First-principles data

1. tetragonal Fe7Co5MnNi (P4mm, tetragonal): PET-OMat-S (machine-learned potential) elastic stiffness constant C44 116.0 GPa, Poisson's ratio (Voigt–Reuss–Hill average) 0.341, longitudinal wave speed cL in a polycrystal 5.602 km/s, isotropic aggregate VS 2.752 km/s, Debye temperature from elastic constants 408.6 K
2. Co2Ag (I4/mmm): EAM (force field) elastic stiffness constant C44 78.10 GPa, Poisson's ratio (Voigt–Reuss–Hill average) 0.348, longitudinal wave speed cL in a polycrystal 4.849 km/s, isotropic aggregate VS 2.340 km/s, Debye temperature from elastic constants 330.2 K